DFT results

DD-PBE0 on HSE06 geometries run on rutile TiO2 (P42/mnm), W on Ti's site, charge 0, spin 1, about Cs symmetry, nucleus: Ti with 6 O at 1.88 to 2.01 Å, 2.89 Å from the atom with the most spin (remark: hardly checked against measurements for such a metal; much of the isotropic part may be the PAW potential's error; the orbital term is left out, and may be large) finished: ⁴⁷Ti Fermi contact term a_iso = 1.06 MHz